Formula & Case & Method & Remark & Adsorption energy (negative if bound) [eV] & Change in adsorption energy from the clean surface (positive if weaker) [eV] \\
\hline
NH3 adsorbed on Ir(111) precovered with 1.9 CH2CHCH2 per nm² & 1.03 nm² cell & optB88-vdW//rev-vdW-DF2 & the same calculation in rev-vdW-DF2 missed its lab check on clean surfaces & -0.96 & 0.31 \\